plumboselite (Pb3O2(SeO3)) / r2SCAN+rVV10 / elastic shear modulus 20.8 GPa / modulus of elasticity in tension 53.1 GPa / Poisson's ratio σ 0.28 / calculated density 8.08 g/cm³ / bulk modulus 37.5 GPa / universal anisotropy 0.75; vs observed: density = 7.98 g/cm³ (orthorhombic, X-ray density)
CaV(PO4)2 (space group C2/m) / r2SCAN+U / elastic shear modulus 58.2 GPa / modulus of elasticity in tension 141 GPa / Poisson's ratio σ 0.21 / calculated density 3.26 g/cm³ / bulk modulus 73.4 GPa / universal anisotropy 0.82